{"formula": "Sc4Ir7Ge6", "sg": "Im-3m", "xc": "DFT (PBEsol)", "density of states within about 0.4 eV of the Fermi level [states/eV per atom]": 0.408}
{"formula": "Sn3Au6Pd7", "sg": "#123", "xc": "r2SCAN meta-GGA", "density of states within about 0.4 eV of the Fermi level [states/eV per atom]": 0.348}
{"formula": "AlFe3", "sg": "#225", "case": "Li_Fe center (next to 8 Fe), 1 in 24", "xc": "TASK", "density of states within about 0.4 eV of the Fermi level [states/eV per atom]": 0.668, "spin polarisation near the Fermi level [%]": -57.33, "net spin moment of the cell [μB]": 60.68, "largest spin moment on one atom [μB]": 2.807}
{"formula": "Co7Rh4Ru3", "sg": "#156", "xc": "r2SCAN+rVV10", "density of states within about 0.4 eV of the Fermi level [states/eV per atom]": 0.994, "spin polarisation near the Fermi level [%]": -20.15, "largest spin moment on one atom [μB]": 2.039}
{"formula": "Y4TeSe2", "sg": "#166", "xc": "HSE06 hybrid DFT", "density of states within about 0.4 eV of the Fermi level [states/eV per atom]": 0.467}
{"formula": "YMo6Se8", "sg": "R-3", "xc": "HSE06 hybrid DFT", "density of states within about 0.4 eV of the Fermi level [states/eV per atom]": 0.271}
{"formula": "Al2NiPt2Ru3", "sg": "#123", "xc": "DFT (PBEsol)", "density of states within about 0.4 eV of the Fermi level [states/eV per atom]": 0.901}
{"formula": "MoW2N3", "sg": "#187", "case": "B_N center (next to 6 W), 1 in 12", "xc": "AM05", "density of states within about 0.4 eV of the Fermi level [states/eV per atom]": 0.470}
{"formula": "ZrTiNb2N4", "sg": "P3m1", "xc": "vdW-DF3-opt1", "density of states within about 0.4 eV of the Fermi level [states/eV per atom]": 0.340}
{"formula": "SnGe", "sg": "#8", "xc": "DFT-LDA", "density of states within about 0.4 eV of the Fermi level [states/eV per atom]": 0.097}
{"formula": "Ti2Nb4TaC7", "sg": "#166", "case": "N_C center (next to 6 Ti), 14.3% N", "xc": "DFT (PBEsol)", "density of states within about 0.4 eV of the Fermi level [states/eV per atom]": 0.347}
{"formula": "IrO2", "sg": "Pa-3", "xc": "BLYP", "density of states within about 0.4 eV of the Fermi level [states/eV per atom]": 0.624}
{"formula": "Ta2Se", "sg": "P4/nmm", "case": "N substituting for Se, 1 in 8", "xc": "rev-vdW-DF2", "density of states within about 0.4 eV of the Fermi level [states/eV per atom]": 0.498}
{"formula": "Zr2Ti2GeSi", "sg": "P4mm", "xc": "optB86b-vdW", "density of states within about 0.4 eV of the Fermi level [states/eV per atom]": 0.847}
{"formula": "Ir5Cr", "sg": "#65", "case": "Mn_Cr center, 1 in 6", "xc": "DFT (PBEsol)", "density of states within about 0.4 eV of the Fermi level [states/eV per atom]": 0.857, "spin polarisation near the Fermi level [%]": 13.40, "net spin moment of the cell [μB]": 5.61, "largest spin moment on one atom [μB]": 2.543}
{"formula": "IrSn2", "sg": "Fm-3m", "case": "Li substituting for Sn, 1 in 16", "xc": "r2SCAN meta-GGA", "density of states within about 0.4 eV of the Fermi level [states/eV per atom]": 0.471}